Computed values

Pb2Cd2SnS5 in I4mm; GAM; volume: 26.4 Å³ per atom
Ge5Si2 in R3m, at p = 4.5 GPa; Tersoff (force field); volume: 20.8 Å³ per atom
NbPt in P4/nmm; MS-B86bl; volume: 16.6 Å³ per atom
Hg3Zn3SSe5 in P3m1, +2.4% biaxial strain in the (0001) plane; GAM; volume: 29.0 Å³ per atom
Fe3Co3Ni2 in Fmmm; DFT-r2SCAN (remark: doubtful: it relaxed to a cell whose proportions differ from the given one's by over 8%); volume: 11.3 Å³ per atom
Ti3MoAl2 in P-3m1, under uniaxial strain of +1.5% in the [0001] direction; DFT-PBEsol; volume: 15.8 Å³ per atom
In5Ga2BN8 in P3m1; DFT-r2SCAN; volume: 13.4 Å³ per atom
Ni3Ag2Cu2 in I4mm; DFT-PBEsol; volume: 12.4 Å³ per atom
Hf2Ti2SnS10 in C2/m, +0.8% biaxial strain parallel to (100); rev-vdW-DF2; volume: 21.3 Å³ per atom
AsS2 in P-3m1; HSE06+D3(BJ); volume: 18.8 Å³ per atom
CoNi2Si6 in I4/mmm; MACE-MPA-0 (machine-learned potential); volume: 13.3 Å³ per atom
Pt2AuAl in P4/mmm; DFT-r2SCAN; volume: 15.3 Å³ per atom